Calculated properties

Within RPBE//rev-vdW-DF2, the step CH₃CH(CH₃)OH* → CH₃CH(CH₂)OH* + H* on DMPD-precovered Ru(0001) (1.3 DMPD/nm²) (1.59 nm² cell, dmpd: 2,4-dimethylpentadienyl) (remark: the clean surface's cell may differ in width) is found to have a change in transition-state energy from the clean surface, with both energies relative to the gas of 0.42 eV.